Within rev-vdW-DF2, *CH3CCH → *CH3CC + *H over Ru(10-15) (remark: not checked against measurements) is found to have a reaction energy (each species adsorbed separately) of -0.54 eV.